Computed values

Task: estimate the HSE06 result for LaPdGaSn [R3m] (on the lattice of LaPdGaAl).
Answer: calculated band gap 0.0 eV

As measured, Ta2C (P-3m1) has a band gap of 0 eV (a metal, no gap).
Task: estimate the WC result for anti-CdI2-type tantalum hemicarbide.
Answer: calculated band gap 0.0 eV

Task: estimate the LDA+U result for RuCoPbO₆ [P312] (external pressure of 2 GPa).
Answer: calculated band gap 0.0 eV

Task: estimate the B1WC result for Cd₂ZnS₂Te [Imm2].
Answer: calculated band gap 1.3 eV

Task: estimate the HSE06 result for RbAg₂RhF₆ [R3̄] (biaxial ε∥ = +0.8%, (112̄0) plane).
Answer: calculated band gap 3.6 eV

Q: What does LDA give for W4AlGe [I422] (on the lattice of Ta4AlGe)?
A: The calculated band gap is 0.0 eV.

Task: estimate the HSE06 result for In₅N₂P₂Sb [R3m].
Answer: calculated band gap 0.0 eV

Task: estimate the DD-PBE0 result for titanium orthosilicate [I4₁/amd].
Answer: calculated band gap 4.4 eV

Task: estimate the PBEsol+SOC result for NbRuO₄ [Cmmm].
Answer: calculated band gap 0.0 eV

Task: estimate the HSE06 result for MgCd₃S₄ [R3m].
Answer: calculated band gap 2.5 eV

Q: What does HISS+SOC give for GaAl2BAs4 [P3m1]?
A: The calculated band gap is 1.0 eV.

Q: What does PBEsol give for Ta₄RhCu [Cmmm]?
A: The calculated band gap is 0.0 eV.

Q: What does evGW0@PBEsol give for YNaSSe [Cmm2] (lattice fixed to that of YAgSSe)?
A: The calculated band gap is 3.4 eV.

Q: What does r2SCAN+D3(BJ) give for Ba₂GaO₃Br [P4/nmm]?
A: The calculated band gap is 2.3 eV.

Task: estimate the HSE06 result for TiReSn₂S₈ [C2/m].
Answer: calculated band gap 0.0 eV

Q: What does HSEsol give for Mg₄STe₃ [R3m]?
A: The calculated band gap is 2.6 eV.

Task: estimate the HSE06 result for Ba2ZnCd [P4/mmm].
Answer: calculated band gap 0.0 eV

Task: estimate the MGGAC result for ZrSn₃S₇Se [R3m] (lattice fixed to that of TiSn₃S₇Se).
Answer: calculated band gap 1.3 eV

In experiments on unstrained ZrSe2 (phase not stated), the band gap is 1.2 eV (single crystal, 298 K, indirect, E perpendicular to c, optical transmission).
Q: What does HSE06 give for zirconium diselenide [P2₁/m] (lattice fixed to that of ZrS₂)?
A: The calculated band gap is 0.8 eV.

Task: estimate the HSE06+D3 result for ScAlCl₆ [C2].
Answer: calculated band gap 5.3 eV

Q: What does HISS+SOC give for Ba₂HfS₄ [I4/mmm] (biaxial ε∥ = -0.75%, (001) plane)?
A: The calculated band gap is 2.0 eV.

Q: What does AM05 give for VNiIrPt [Pmmm]?
A: The calculated band gap is 0.0 eV.

Task: estimate the HISS result for Ba₄AgAs [P2/m].
Answer: calculated band gap 0.0 eV

Task: estimate the OFR2 result for CsNaLiP [R3m] (lattice fixed to that of CsNaLiAs).
Answer: calculated band gap 0.3 eV